DFT results

TaW6 (No. 139)
functional: GFN1-xTB (tight binding)
atomic volume: 16.8 Å3/atom